Calculated properties

formula	case	theory	remark	result
one S atom on free-standing monolayer h-BN with a four-atom hole (one N and its three neighbours)	at its deepest site	RPBE-D3(0) on r2SCAN+rVV10 geometries	bonds of the sheet break open	total magnetic moment μ_tot (spin contribution) 4 μB
single H atom on free-standing 1L h-BN with a 5-7-7-5 Stone–Wales defect	saddle-point configuration for permeation, upper denotes one of the optimized defect's two different faces	RPBE-D3(0) on r2SCAN+rVV10 geometries	the atom heals the defect	total magnetic moment μ_tot (spin contribution) 1 μB
substitutional vanadium at the Sn site in free-standing monolayer 1T-SnS2	-	HSE06	such sites, shapes and spins missed their lab check	total spin magnetization for charge state +2 1 μB; shortest V–S interatomic distance at charge +2 2.24 Å; Q_B(V) at q = +2 1.67 e; total spin magnetization for charge state +1 2 μB; shortest V–S interatomic distance at charge +1 2.39 Å; Q_B(V) at q = +1 1.56 e
O-deficient site (V_O) with 2 F added, close to the a-HfO2/a-SiO2 interface	0.8 Å into the a-SiO2 from interface 1	HSE06	one site in one model	net spin magnetic moment in charge state 0 0.00 μB
N-for-Si substitution in the near-interface region of SiO2 on polar-oriented 4H-SiC	site bound to 4 C in 4H-SiC, 0.6 Å from interface 2, where its (000-1) carbon face meets SiO2	HSE06	one site in one model	net spin magnetic moment in charge state -1 0.00 μB; nearest-neighbour distance of the N atom (N–C), q = -1 1.503 Å; intrinsic atomic orbital (IAO) partial charge of N in charge state -1 -0.81 e
vacant Si site near the interface between a pseudomorphic Si0.5Ge0.5 layer and its Si(001) substrate	7.5 Å on the Si side of interface 1, site bonded to 4 Si atoms	HSE06	one site in one model	net spin magnetic moment in charge state 0 0.00 μB; nearest Si–Si spacing across the vacancy for q = 0 2.95 Å
O vacancy near the Al2O3/In-terminated InP(001) interface	3.3 Å into the amorphous Al2O3 from interface 2, the lower cation-terminated (001) face of InP against Al2O3, at a site bonded to 3 Al	HSE06	one site in one model	net spin magnetic moment in charge state +1 1 μB; nearest Al–Al spacing across the vacancy for q = +1 2.81 Å; maximum on-site spin moment from Hirshfeld partitioning, on Al, charge state +1 0.29 μB
one B atom on free-standing monolayer 1H-MoS2 with a double S vacancy spanning both faces at minimum separation	at the TS for diffusion through the layer	HSE06-D3(BJ) on r2SCAN+rVV10 geometries	bonds of the sheet break open	total magnetic moment μ_tot (spin contribution) 1 μB; magnitude of the largest atomic moment opposing the main one, in its PAW sphere 0.11 μB; maximum atomic magnetic moment, absolute value integrated over the PAW sphere 0.46 μB; theoretical Γ-point band gap (79-atom sheet supercell) 0.85 eV
a Ge dangling bond (backed by three Ge) near the interface of GeO2 on Ge(110)	0.9 Å into the Ge from interface 1	HSE06	one site in one model	net spin magnetic moment in charge state +1 0.00 μB; shortest bond distance from the Ge atom, to a neighboring Ge, charge state +1 2.410 Å; intrinsic atomic orbital (IAO) partial charge of Ge in charge state +1 0.20 e
O_i near the a-La2O3/a-SiO2 interface	4.4 Å deep in a-La2O3 from interface 1, coordination 2 La + 1 Si (q = +2), 2 La + 1 Si (q = -2)	HSE06	one site in one model; the defect moves or rebonds away from this site; its depth differs with its charge	net spin magnetic moment in charge state -2 0.00 μB; nearest-neighbour distance of the O atom (O–Si), q = -2 1.612 Å; intrinsic atomic orbital (IAO) partial charge of O in charge state -2 -0.84 e
V_O–N complex near the a-Al2O3/β-Ga2O3(-201) interface	0.7 Å into the a-Al2O3 from interface 2	HSE06	one site in one model	net spin magnetic moment in charge state +2 1 μB; nearest-neighbour distance of the N atom (N–O), q = +2 1.383 Å; intrinsic atomic orbital (IAO) partial charge of N in charge state +2 -0.32 e; maximum on-site spin moment from Hirshfeld partitioning, on N, charge state +2 0.61 μB
one S atom on free-standing graphene with a trivacancy	at the transition state for passing through	r2SCAN+rVV10	bonds of the sheet break open; the top is a crossing of two spin states, not a saddle	total magnetic moment μ_tot (spin contribution) 2 μB
interstitial boron near the Si(001)/SiO2 interface (model 2)	0.6 Å into the Si from interface 1, bonded to 2 O + 1 Si at charge +1, bonded to 2 O + 1 Si at charge -1	HSE06	one site in one model	net spin magnetic moment in charge state -1 0.00 μB; nearest-neighbour distance of the B atom (B–O), q = -1 1.338 Å; intrinsic atomic orbital (IAO) partial charge of B in charge state -1 0.38 e
an O vacancy near the interface of amorphous Al2O3 on SnO(001)	1.5 Å into the amorphous Al2O3 from interface 2, at a site bonded to 3 Al	HSE06+D3(BJ)	one site in one model	net spin magnetic moment in charge state 0 0.00 μB; nearest Al–Al spacing across the vacancy for q = 0 2.87 Å
a Ga dangling bond (backed by three N) with added Br near the interface of SiO2 on the polar faces of GaN	0.7 Å into the GaN from interface 1, the Ga face, (0001), of GaN against SiO2	HSE06	one site in one model; the passivant also bonds to other atoms	net spin magnetic moment in charge state +1 1 μB; nearest-neighbour distance of the Br atom (Br–Ga), q = +1 2.589 Å; intrinsic atomic orbital (IAO) partial charge of Br in charge state +1 0.31 e; maximum on-site spin moment from Hirshfeld partitioning, on Br, charge state +1 0.53 μB
interstitial O near the interface of Al2O3 on cation-terminated In0.5Ga0.5As(001)	6.0 Å into the In0.5Ga0.5As from interface 2, the lower cation-terminated (001) face of In0.5Ga0.5As against Al2O3, bonded to 1 As + 1 Ga + 1 In at charge +2, bonded to 2 Ga + 2 In at charge -2	HSE06	one site in one model; its depth differs with its charge	net spin magnetic moment in charge state +2 0.00 μB; nearest-neighbour distance of the O atom (O–As), q = +2 1.823 Å; intrinsic atomic orbital (IAO) partial charge of O in charge state +2 -0.76 e
Fe on Ga's site near the interface of amorphous Al2O3 on amorphous InGa3Zn2O8	0.4 Å into the amorphous InGa3Zn2O8 from interface 1, at a site bonded to 4 O	HSE06	one site in one model	net spin magnetic moment in charge state -1 4 μB; nearest-neighbour distance of the Fe atom (Fe–O), q = -1 1.991 Å; intrinsic atomic orbital (IAO) partial charge of Fe in charge state -1 1.37 e; maximum on-site spin moment from Hirshfeld partitioning, on Fe, charge state -1 3.67 μB
near-interface O vacancy complexed with 2 H atoms at HfO2/Si(001)	6.5 Å from the upper (001) face of Si, interface 1, into amorphous HfO2	HSE06	one site in one model; the passivant doesn't stay bonded at the defect; its depth differs with its charge	net spin magnetic moment in charge state +4 0.00 μB
Al at the Si site near the SiO2-on-Al0.25Ga0.75N polar-face interfaces	1.7 Å on the a-SiO2 side of interface 1, Al0.25Ga0.75N(0001) metal face, site bonded to 4 O atoms	HSE06	one site in one model	net spin magnetic moment in charge state +1 0.00 μB; nearest-neighbour distance of the Al atom (Al–O), q = +1 1.677 Å; intrinsic atomic orbital (IAO) partial charge of Al in charge state +1 1.42 e
OH on S's site in free-standing monolayer GeS (puckered)	-	HSE06	such sites, shapes and spins missed their lab check	total spin magnetization for charge state +1 0.0 μB; total spin magnetization for charge state 0 1 μB; total spin magnetization for charge state -1 0.0 μB
an O vacancy with added 2 F near the interface of amorphous ZrO2 on amorphous Al2O3	0.1 Å into the amorphous Al2O3 from interface 1	HSE06	one site in one model	net spin magnetic moment in charge state +1 1 μB; maximum on-site spin moment from Hirshfeld partitioning, on O, charge state +1 0.72 μB
H-decorated V_N near the interface between Si3N4 and the polar Al0.25Ga0.75N surfaces	interface 2 between Al0.25Ga0.75N (N face, (000-1)) and amorphous Si3N4, 1.4 Å into the Si3N4	HSE06	one site in one model; the passivant doesn't stay bonded at the defect; its depth differs with its charge	net spin magnetic moment in charge state +2 0.00 μB; nearest-neighbour distance of the H atom (H–N), q = +2 1.025 Å; intrinsic atomic orbital (IAO) partial charge of H in charge state +2 0.31 e
one O2 molecule on free-standing graphene with a divacancy	at its physisorption site	rev-vdW-DF2 on r2SCAN+rVV10 geometries	the molecule can also react with the sheet	total magnetic moment μ_tot (spin contribution) 2 μB
Ge dangling bond (backed by two Si and one Ge) with N in place of the Ge near the interface of SiO2 on relaxed Si0.5Ge0.5(001)	1.4 angstroms inside the Si0.5Ge0.5 from interface 1	HSE06	one site in one model	net spin magnetic moment in charge state +1 1 μB; nearest-neighbour distance of the N atom (N–Si), q = +1 1.689 Å; intrinsic atomic orbital (IAO) partial charge of N in charge state +1 -1.00 e; maximum on-site spin moment from Hirshfeld partitioning, on Ge, charge state +1 0.53 μB